Computed values

orthorhombic antipolar HfO2 (space group No. 61, Pbca) containing aluminum on 3.12% and vanadium on 3.12% of its cation sites, 0 GPa, Hf30AlVO64 quasirandom supercell, single configuration / r2SCAN (remark: not checked against measurements) / computed band gap (counting any defect levels) 1.97 eV